Calculated properties

Within r²SCAN ΔSCF on r²SCAN+rVV10 geometries, a C atom (in C4H10Ga; bonded to 3 H and C; one of 2 alike) of reacted GaEt3 (split into C4H10Ga (on Ru) and C2H5 (on Ru)) on Ru(0001) with a quarter monolayer of atomic oxygen adsorbed at hcp hollows in a (2×2) arrangement (coverage 0.99 × 10¹⁴ cm⁻²) (remark: its lab check passed, but had no case like this; other products may be lower) is found to have an E_B(C 1s) (E_F = 0, calibrated to one experimental line) of 284.10 eV.
an O vacancy in amorphous In-Ga-Zn oxide (In:Ga:Zn = 1:1:2) (162-atom sample no. 8) was studied in DD-PBE0 + transition-state theory with r²SCAN prefactors (remark: a learned potential made the glass; not checked against measurements; corrected for the glass's own relaxation), where its log₁₀ D_eff (cm² s⁻¹) at 100 °C, accounting for trapping in charge state 0, with the Fermi level at the conduction-band minimum equals -24.1, its log₁₀ D_eff (cm² s⁻¹) at 200 °C, accounting for trapping in charge state 0, with the Fermi level at the conduction-band minimum equals -19.0, its log₁₀ D_eff (cm² s⁻¹) at 300 °C, accounting for trapping in charge state 0, with the Fermi level at the conduction-band minimum equals -15.6 and its log₁₀ D_eff (cm² s⁻¹) at 400 °C, accounting for trapping in charge state 0, with the Fermi level at the conduction-band minimum equals -13.2.
The reaction Al (second layer) + Si (top layer) → Al (top layer) + Si (second layer) (direct exchange between the top two layers; the two bonded atoms swap places directly, with no adatom or vacancy to help) on clean Si(001)-2×1, strained by +3.0% in its plane (2.51 nm² cell) was studied in r²SCAN+rVV10 (remark: a bare dimer is flat rather than buckled in some state; on this stretched face a flat dimer may be lower), where its change in the calculated reaction energy on including ZPE equals 0.01 eV.
An O atom (bonded to 1 In and 2 Ga; 2.90 Å from the defect) at interstitial H (charge -1; as H on metal; nearest metals Ga at 1.6 Å, Zn at 2.3 Å, Zn at 2.5 Å, In at 3.1 Å and Ga at 3.1 Å) in amorphous InGaZnO₄ quenched at 270 K/ps was studied in LAK on r²SCAN geometries (remark: such values missed their lab check; a learned potential made the glass; usually not the lowest form at this charge), where its oxygen-17 quadrupolar coupling C_Q equals 4.34 MHz.
Within HSE06 + Boltzmann transport with a constant relaxation time, C2 Co1 Lu1 in Amm2 (r2SCAN-optimized geometry with lattice parameters a < b < c) (remark: the same calculation in r2SCAN missed its lab check on Hall coefficients for a constant mean free path; a component's sign depends on the scattering that is assumed; so anisotropic that a polycrystal's value can lie far from the mean) is found to have a weak-field ordinary Hall coefficient at 295 K with the magnetic field along the a axis of 8.62 ×10⁻¹⁰ m³/C, a normal Hall coefficient at 295 K (low field along b, negative for n-type conduction) of 2.94 ×10⁻¹⁰ m³/C, a low-field ordinary Hall coeff. (295 K, B ∥ c, n-type negative) of -10.1 ×10⁻¹⁰ m³/C and an orientationally averaged weak-field ordinary Hall coefficient at 295 K of 0.494 ×10⁻¹⁰ m³/C.
Within HSE06 on r²SCAN+rVV10 geometries, m-phase HfO₂ (P21/c) with a cerium content of 6.25% of all cations (lattice-matched to the polar phase's (111) plane under 0% biaxial strain, own minimum-energy orientation, cation disorder from a single Hf₃₀Ce₂O₆₄ SQS) (remark: not checked against measurements; the monoclinic phase is strongly distorted) is found to have a ΔE vs. polar Pca21 film of 11.1 meV per formula unit.
Within r²SCAN-D4//ωB97X-D3(BJ), the electron-attachment-induced cleavage of vapor-phase ScI₂ into neutral ScI and the atomic iodine anion (remark: not checked against measurements; a ground state's spin is unsure) is found to have a thermodynamic threshold energy at 0 K of 0.52 eV.
the reaction cyclo[CCCHCH(O)CHCH]* + O* → cyclo[CCCCHCH(O)CH]* + OH* on Mo(110) was studied in RPBE//rev-vdW-DF2 (remark: not checked against measurements), where its Δ_rE for separately adsorbed species equals 1.50 eV.
Within LC-ωPBE-D3(BJ)/SMD//B3LYP-D4, the wet-etch step in which aqueous OH⁻ and N(CH₃)₄⁺ together break the Si-O bond of the SiO₂ model Si(OH)F₂-OSiH₃ (1 M pre-complexed etchant, +3 explicit H2O, associative route, alternative to the lowest route found) (remark: this method missed its lab check) is found to have a largest free energy barrier at 25 °C measured from the reactants or any preceding minimum of 60.7 kJ mol⁻¹.
A hydrogen interstitial next to a hydrogen interstitial (Hᵢ–Hᵢ) in α-quartz silicon(IV) oxide (spin magnetic moments of 1 and 0 μB in charge states -1 and -2, respectively) was studied in HISS (remark: one charge is never the lowest (negative U); the pair isn't bound at some charges; such values missed their lab check), where its vertical photoionisation energy for electron release from charge state -2 equals 5.14 eV and its vertical luminescence energy for valence-band hole capture, initial defect charge -2 equals 3.84 eV.
Within transition-state theory on rev-vdW-DF2//r²SCAN+rVV10, the reaction SiH3CH3(g) → SiH2CH3* + H* (dissociative adsorption; SiH2CH3 goes to the Si atom and H to the Ga atom) at the two atoms of one dimer (bare Si and bare Ga) on clean Si(001)-2×1 (2.36 nm² cell) (remark: r2SCAN+rVV10 missed its lab check on barriers; a lower path may exist) is found to have a log10 k (s⁻¹) for barrier crossing from the adsorbed state, 800 °C of 9.3 and a log10 k (s⁻¹) for barrier crossing from the adsorbed state, 1000 °C of 9.8.
The reaction Hf(CH3)2* + F* + Al(CH3)3(g) → Hf(CH3)3* + AlF(CH3)2(g) at a top Hf atom (originally bonded to 6 F) on HfF₄ surface with (100) orientation (in-plane supercell area: 1.52 nm2) was studied in ωB97M-V//r²SCAN+rVV10 (remark: not checked against measurements), where its energy of reaction for ligand uptake equals 0.97 eV.
an isolated pair of neutral Be and Os atoms (lowest electronic state found, relative to the separate atoms) was studied in scalar-relativistic Hartree-Fock (remark: not checked against measurements), where its interaction energy at a separation of 0.15 Å equals 8885.2 eV, its interaction energy at a separation of 0.2 Å equals 4893.2 eV, its interaction energy at a separation of 0.25 Å equals 2980.4 eV, its interaction energy at a separation of 0.3 Å equals 1951.8 eV, its interaction energy at a separation of 0.35 Å equals 1332.2 eV and its interaction energy at a separation of 0.4 Å equals 931.7 eV.
Within PBE0-D3(BJ)//ωB97X-D3(BJ), the gas-phase dissociative ionization e⁻ + SiF4(PMe3) → SiF3(PMe3) + F⁺ + 2 e⁻ (remark: not checked against measurements) is found to have a thermodynamic threshold energy at 0 K of 23.72 eV.
the aqueous ligand substitution [TaO(OH)₄(H₂O)]⁻ + H₃PO₄ → [Ta(HPO₄)(OH)₄(H₂O)]⁻ + H₂O (ligand, in any protonation state: phosphate) was studied in DLPNO-CCSD(T)/CBS//B3LYP-D4 plus ωB97M-V/SMD solvation with no outer waters (remark: not checked against measurements, and ωB97M-V/SMD's mean absolute error on binding constants is 8.1 log units), where its log K at 25 °C equals 9.8.
Within transition-state theory on ωB97M-V//r²SCAN+rVV10, the reaction SiH2Cl2(g) → SiH2Cl* + Cl* (dissociative adsorption) at the two atoms of one dimer (bare Si and bare Si) on Si₀.₅Ge₀.₅(001) 2×1 surface with spectator H adatoms away from the reaction site, its in-plane lattice fixed to that of Si (−2.0% strain) (2.36 nm² simulation cell) (remark: r2SCAN+rVV10 missed its lab check on barriers; one random arrangement of the alloy) is found to have a log₁₀ of the rate of crossing the barrier from the gas, per free site, in s⁻¹, at p = 1 Torr and T = 400 °C of 3.6, a log₁₀ of the rate of crossing the barrier from the gas, per free site, in s⁻¹, at p = 1 Torr and T = 600 °C of 3.1, a log₁₀ of the rate of crossing the barrier from the gas, per free site, in s⁻¹, at p = 1 Torr and T = 800 °C of 2.8, a log₁₀ of the rate of crossing the barrier from the gas, per free site, in s⁻¹, at p = 1 Torr and T = 1000 °C of 2.7, a log10 k (s⁻¹) for barrier crossing from the adsorbed state, 400 °C of 10.8 and a log10 k (s⁻¹) for barrier crossing from the adsorbed state, 600 °C of 11.0.